Computed values

Task: estimate the transition-state theory on HSE06-D3(BJ)//r2SCAN+rVV10 result for the reaction O-H* + Ru(PhEt)(Et-chd) → O-Ru(PhEt)(Et-chd·H)* (Ru(PhEt)(Et-chd) = (1-ethyl-1,4-cyclohexadiene)(ethylbenzene)ruthenium) at a full inhibitor layer of (dimethylamino)trimethylsilane (bound by SiMe3(NMe2) + H* → SiC3H9* + C2H7N; 0.7 per nm²) on methylated amorphous SiO2 (a model of SiOCH), with 2.8 Si-CH3 and 1.4 OH per nm² (1.45 nm² cell, gas at 10 Pa) (remark: not checked against measurements; a spectator ligand has slipped on or left its metal; crowded by its periodic images; one patch of a glass that a learned potential made; the slab may have a lower form; with estimated vibrations).
Answer: Arrhenius activation energy for reaction from the adsorbed state (250 °C) 2.28 eV, log10[k(250 °C)/s⁻¹] for the adsorbed precursor state reacting -9.3 and log₁₀ of the forward reaction rate per surface site (s⁻¹) at 250 °C, back reaction ignored -16.5